Calculated properties

Within HISS + one-dimensional multiphonon theory with HSE06 coupling, a pair made of As at a substitutional site and a Cl interstitial defect in Si-I (net magnetization 0 μB (q = +2), 1 μB (q = +1)) (remark: one charge is never the lowest (negative U); the pair isn't bound at some charges; such values missed their lab check badly, and real capture can be far faster) is found to have a direct MPE hole capture cross section at 300 K (initial charge +1) of 5.2e-20 cm².
A Cl atom (in Cl5Si2; bonded to Si, and to Hf of the surface) of the adsorbed product of the step O-H* + Si2Cl6 → O-Si(SiCl3)Cl2* + HCl (SiCl3 = trichlorosilyl) on hydroxylated monoclinic HfO2(001), with 7.6 bridging OH per nm² (coverage 0.95 per nm²) was studied in r²SCAN ΔSCF on r²SCAN+rVV10 geometries (remark: not checked against measurements; the product may have lower forms), where its Cl 2p3/2 XPS chemical shift referenced to the Cl atom bonded to Si in the free Si2Cl6 molecule equals -1.80 eV, its initial-state term of ΔEB(Cl 2p3/2) relative to Cl attached to Si in Si2Cl6 gas equals -0.48 eV and its screening contribution to the Cl 2p3/2 binding energy shift with respect to Cl bound to Si in gaseous Si2Cl6 equals -1.32 eV.
A C atom (bonded to 3 H and C; C-C 1.53 Å; one of 2 alike) of intact adsorbed GaEt3 on (-111)-oriented monoclinic ZrO2 after surface hydroxylation (4.5 × 10¹⁴ OH/cm² in bridging sites) (coverage = 0.75/nm2) was studied in r²SCAN+rVV10 (remark: a bond of the surface opens), where its d_C-H equals 1.09 Å and its height above the topmost non-hydrogen atom of the adsorbate-free surface equals 2.4 Å.
Within binary-encounter-Bethe (BEB) theory on G0W0 levels//ωB97X-D3(BJ), gaseous Nb(O)Me (name: methyloxoniobium) (remark: not checked against measurements) is found to have a σ_max (total electron-impact ionization) of 11.0 Å² and an electron energy at the ionization cross section maximum of 70 eV.
the reaction Pt(MeCp)(CH3)3(g) + 4 chd(g) → Pt(s) + MeCpH(g) + 4 C6H6(g) + 2 H2(g) + 3 CH4(g) (MeCpH: 1-methylcyclopentadiene, chd: 1,3-cyclohexadiene) was studied in CCSD(T) with measured sublimation enthalpies, where its reaction enthalpy at 298 K equals -4.16 eV.
An In atom (bonded to 5 O; 2.50 Å from the defect) at an O vacancy holding one H (charge +1; as H on metal; the missing O was bonded to 3 In; nearest metals In at 2.1 Å, In at 2.2 Å, In at 2.5 Å, Zn at 3.1 Å and Zn at 3.1 Å) in non-crystalline In-Zn oxide of metal composition In:Zn = 2:1 was studied in r²SCAN (remark: not checked against measurements; a learned potential made the glass; without the cell's charged background, about 0.2 eV higher per unit of positive charge; with the core hole its sign may differ), where its In 1s binding energy shift in the initial-state approximation, relative to the In mean in the pristine film equals 0.36 eV and its In 1s BE shift (initial state only, same atom, defective minus pristine) equals 0.21 eV.
A pair made of Al replacing Ti and Mg replacing Ti in rutile TiO2 in P42/mnm (charge -3, atom: Al with 6 O at 1.87 to 1.95 Å, part of the defect) was studied in r²SCAN, where its ground-state Bader charge of Al equals 2.52 e.
SiH2Br2* → SiHBr2* + H* on Si-terminated HfSi(210) (b < c < a) was studied in r²SCAN+rVV10//rev-vdW-DF2 (remark: the same calculation in rev-vdW-DF2 missed its lab check; it probably has a faster way to split), where its forward barrier Ea,fwd, referenced to the adsorbed reactant equals 0.42 eV and its Ea,app (from the gas-phase reactant) equals -1.64 eV.
An ordered monolayer of the carboxylic acid C12H24O3 (R-COOH → RCOO* + ½ H2, R = 11-hydroxyundecyl) on bare TiN(100) (3.74 molecules per nm², 1 per cell) was studied in rev-vdW-DF2 (remark: not checked against measurements), where its reaction energy per molecule relative to the uncoated surface and gas-phase molecules (negative = favorable) equals -3.22 eV, its energy change per unit area on reaction of the gas with the uncoated surface (negative if energy is released) equals -12.0 eV/nm² and its bare-substrate work function equals 3.20 eV.
Interstitial S in 3C-SiC in F-43m (in the lowest form on its migration path) was studied in HSE06 (remark: not checked against measurements), where its relaxation volume at charge +2, Fermi level at the top of the valence band equals 20.2 Å³ and its relaxation volume at charge +2, Fermi level at the bottom of the conduction band equals 19.4 Å³.
A pair made of Fe replacing Ga and In replacing Ga in wurtzite GaN (spin-5/2 center with charge 0, near-Cs symmetry) was studied in DD-PBE0 on HSE06 geometries, where its total spin population on the Fe atoms equals 4.06 electrons, its total spin population on the Ga atoms equals 0.11 electrons, its total spin population on the In atoms equals 0.01 electrons and its total spin population on the N atoms equals 0.82 electrons.
Within rev-vdW-DF2, Cl–Si bond cleavage in adsorbed SiCl on Rh(100), leaving Cl* and Si* is found to have a TS Si···Cl distance (bond cleavage) of 2.67 Å, an imaginary frequency of the transition state (magnitude, rigid slab) of 98 1/cm, a net Bader charge on the adsorbate in the activated complex of 0.44 e and a ZPE difference between transition state and initial state of -0.02 eV.
a free-standing graphene membrane with a 21.8° 5-7 tilt grain boundary and one S atom was studied in transition-state theory on HSE06-D3(BJ) on r²SCAN+rVV10 geometries (remark: not checked against measurements; bonds of the sheet break open; a lower site may be missing; the atom probably desorbs more easily than it passes; rough, by a factor of ten or more; no tunnelling), where its log₁₀ of the rate in s⁻¹ of crossing the membrane's permeation barrier from the landing site (T = 25 °C) equals -80.7 and its log₁₀ of the rate in s⁻¹ of crossing the membrane's permeation barrier from the landing site (T = 400 °C) equals -29.0.
Within LAK on r²SCAN geometries, an In atom (bonded to 6 O; 2.66 Å from the defect) at interstitial H (charge -1; as a hydroxyl; nearest metals Ga at 2.5 Å, In at 2.7 Å, Ga at 2.7 Å, Ga at 2.9 Å and Ga at 2.9 Å) in non-crystalline In-Ga oxide of metal composition In:Ga = 1:5 (remark: such values missed their lab check, which had only other elements; a learned potential made the glass; metals trap two of the electrons, and in HSE06 such forms are almost never as stable as charge +1) is found to have a ¹¹⁵In quadrupolar coupling constant C_Q of -265 MHz.
Within PBEsol on r²SCAN geometries, Ir migration by the vacancy mechanism in NiSi in Pnma (starting from Ir on Si's site and a vacancy of Si, whose lowest pair has Ir moved to Ni's site, axes b < a < c) (remark: not checked against measurements; activation energies built on it missed their lab check) is found to have a diffusion barrier along [010] of 1.52 eV, an upper bound on the migration barrier within the (100) plane of 1.69 eV, an upper-bound activation energy for migration in three dimensions of 1.93 eV and a highest saddle-point energy for solute jumps, relative to the most stable solute–vacancy pair of 1.38 eV.
A F interstitial defect in quartz (SiO2) in P3221 (total magnetization (μB): 0 for q = +1, 1 for q = 0, metastable minimum for q = 0) was studied in HSE06 + one-dimensional multiphonon theory (remark: the same atoms are lower as another defect; a lower electronic state was found; such values missed their lab check badly, and real capture can be far faster), where its direct MPE hole capture cross section at 300 K (initial charge 0) equals 1.1e-19 cm², its direct MPE hole capture cross section at 150 K (initial charge 0) equals 2.4e-21 cm², its direct MPE hole capture cross section at 450 K (initial charge 0) equals 1.3e-18 cm², its hole capture coefficient Cp at 300 K by direct multiphonon capture, initial charge state 0 equals 6.3e-13 cm³/s and its Ea(σp) near 300 K, q = 0 before capture equals 0.17 eV.
A Ga atom (with a share of the trapped electrons; neighbours O at 1.86, 1.87 and 1.92 Å; nearest metal Ga at 2.43 Å; 2.77 Å from the defect) at an O vacancy (charge 0; the missing O was bonded to 3 Ga; nearest metals Ga at 1.4 Å, Ga at 2.2 Å, Ga at 2.8 Å, Zn at 3.3 Å and Ga at 3.3 Å) in non-crystalline Ga-Zn oxide of metal composition Ga:Zn = 2:1 was studied in HSE06 ΔSCF on r²SCAN geometries (remark: not checked against measurements; a learned potential made the glass), where its core-electron binding energy shift ΔCEBE of Ga 2p from the Ga mean in the defect-free film equals -0.74 eV.
Within HSE06, hydrogen interstitial defect in a-In-Mg-O, In/Mg = 5/1 (EF at CBM, ½H2 as reference state, 145-atom structure no. 1) (remark: a learned potential made the glass; the activation energy is too high, to judge by measurements on In-Ga-Zn oxides) is found to have a formation plus migration energy for long-range diffusion, from the lowest-energy site, charge state +1 of -0.11 eV.
The reaction N-SiH2(NEt2)* + N2H4 → N-SiH2(NHNH2)* + HNEt2 (co-reactant's ligand exchange; following N-H* + SiH2(NEt2)2 → N-SiH2(NEt2)* + HNEt2; the grafted Si is bonded to one NH of the surface) on β-Si3N4(0001) with 6.0 NH2 and 6.0 NH per nm² (1.50 nm² cell) was studied in transition-state theory on r²SCAN+rVV10 (remark: this method missed its lab check on barriers), where its log10 k for the surface reaction of the adsorbed reactant (k in s⁻¹, 300 °C) equals 0.0 and its log10 k for the surface reaction of the adsorbed reactant (k in s⁻¹, 400 °C) equals 1.8.
Within RPA@PBEsol//r²SCAN+rVV10, the reaction HCl(g) → HCl(surface, split or whole) on bixbyite-type In2O3(111) with 6.8 HCl per nm² adsorbed on the clean surface (cell area 1.78 nm²) (remark: not checked against measurements; a rebuilt layer, which a real surface needn't reach) is found to have a ΔEr averaged over coverage from 0 to this value of -1.40 eV.
Re on Al's site in InAl7N8 in Cm (an ordered alloy, on the 4b site with 4 N neighbours at a mean 1.90 Å) was studied in DD-RSH-CAM, where its PL band width W(300 K) for hole capture by the +1 state equals 0.58 eV.
Within r²SCAN, the In vacancy at the P-core 30° Shockley partial in InP in F-43m (Burgers vector 1/6⟨112⟩, line along ⟨110⟩, glide plane (111), core structure: glide set, with its core atoms paired along the line, one defect per 16.7 Å of line) (remark: this method missed its lab check in Si; includes the potential of a charged line, which depends on the cell; a neighbour fills the vacancy at the core or in the bulk) is found to have a segregation energy to the dislocation with EF at VBM + 0.49 eV, sign chosen so that positive means attraction of 0.93 eV and a segregation energy to the dislocation with EF at VBM + 0.99 eV, sign chosen so that positive means attraction of 1.15 eV.
polar o-ZrO2 with 6.25% of the cations replaced by Sn (lattice-matched to the polar phase's (111) plane under +2% biaxial strain, own minimum-energy orientation, cation disorder from a single Zr30Sn2O64 SQS) was studied in LDA (remark: not checked against measurements), where its shortest pseudocubic lattice parameter equals 5.050 Å, its intermediate edge length of the pseudocubic cell equals 5.061 Å and its length of the longest pseudocubic cell edge equals 5.270 Å.
Within RPBE, O vacancy near the amorphous La2O3/amorphous HfO2 interface (0.5 Å into the amorphous La2O3 from interface 1, total charge 0, reaction: the O vacancy + H2 → 2 H on its cations) (remark: one path at one site in one model; the start was held apart, and is no minimum; the H2 is bound to the site; a doubtful saddle; no saddle lies above both ends; not checked against measurements) is found to have an Ea,fwd of 0.00 eV.
Within r²SCAN on r²SCAN+rVV10 geometries, a Cl atom (bonded to Hf, and to 2 La of the surface) of intact adsorbed HfCl4 on hydroxylated hexagonal La2O3(0001), with 10.0 OH per nm² (coverage 0.83 per nm²) (remark: one of several forms of this termination; the surface is metastable, as it has a lower form; a bond of the surface opens; a little less sure, as it converged slowly) is found to have a net Bader charge of the core-ionized chlorine atom, core-hole charge included of 0.00 e and a core-hole-induced increase in the adsorbate's Bader electron count (overestimates CT) of 0.17.
Within harmonic transition-state theory on r²SCAN+rVV10//rev-vdW-DF2, CH3CH(CH3)OH(ads) → CH3C(CH3)OH(ads) + H(ads) on MeCp-covered Ru(0001) (1.9 MeCp/nm²) (A = 1.59 nm²) (remark: the same calculation in rev-vdW-DF2 missed its lab check on clean surfaces' barriers; any barrier to entering the layer is left out; may be too fast, as any rise to the separated fragments isn't counted) is found to have a log10 of the reactive sticking probability at 300 °C, assuming no blocking by the layer of -3.2.
Within optB86b-vdW on r²SCAN geometries, Ti solute in NiSi2 in Fm-3m (chemical potentials bounded by the elemental phases or spontaneous vacancy formation, competing compounds not considered) (remark: the same calculation in r2SCAN missed its lab check; this route is in doubt) is found to have a Ni-rich equilibrium activation enthalpy of diffusion via V_Ni, with its most stable site as the zero of energy of 6.32 eV and an activation energy for Ni-vacancy-mediated diffusion at equilibrium under Si-rich conditions, referenced to the most stable site of 3.90 eV.
interstitial H2 in a-InGaZnO with In:Ga:Zn = 2:2:1 was studied in DD-PBE0 (remark: a learned potential made the glass; not checked against measurements), where its scatter (one standard deviation) among sites beside voids of the barrier for the easiest single jump of H2 to another position in charge state 0 equals 0.11 eV.
Within r²SCAN+rVV10, wurtzite GaN with Li on 4.17% of the cation sites and Si on 8.33% of the cation sites (stress-free, one quasi-random Ga42Si4Li2N48 cell, lowest unconstrained path found for polarization reversal in 48 formula units) is found to have a V/N_cation at the transition state of 22.68 Å³, a c/a ratio in the transition-state geometry of 1.642 and a calculated bandgap (at the transition state) of 2.0 eV.
Within HSE06, interstitial oxygen near the interface between amorphous Al2O3 and the underlying amorphous InGaZn4O7 (4.3 Å into the amorphous InGaZn4O7 from interface 1, bonded to 1 Ga + 1 In + 2 Zn at charge 0, bonded to 2 Al + 1 In + 1 Zn at charge -2) (remark: one site in one model; the defect moves or rebonds away from this site) is found to have an integrated spin density in charge state 0 of 0.00 μB, an O–Ga bond length, the shortest bond of the O atom, in charge state 0 of 1.810 Å and an atomic charge of O in the intrinsic atomic orbital basis, charge state 0 of -1.04 e.
Within DD-PBE0 on HSE06 geometries, a pair made of Ca replacing Ga and In replacing Ga in beta-Ga2O3 in C2/m (charge 0, spin 1/2, on the Ga site with 6 O at a mean 2.00 Å and the Ga site with 6 O at a mean 2.00 Å, about C1 symmetry, nucleus: Ca with 6 O at 2.14 to 2.32 Å, part of the defect, 2.32 Å from the atom with the most spin) is found to have a ⁴³Ca nuclear quadrupole coupling constant of -4.12 MHz and a net spin within the atom's Voronoi cell of -0.001 electrons.
Within r²SCAN, a pair made of Ge replacing Al and Si replacing Al in alpha-Al2O3 in R-3c (lowest-energy structure taken separately for each charge) (remark: not checked against measurements) is found to have a min eig(Pij), elastic dipole tensor, q = -2, EF − E_VBM = 0 (positive for expansion) of 22.2 eV, an intermediate principal value of the elastic dipole tensor (positive = expansive) for charge state -2, Fermi level at the VBM of 46.7 eV and a largest eigenvalue of the defect force-dipole tensor at charge -2, with the Fermi level at the valence band edge (positive when the defect expands the lattice) of 46.7 eV.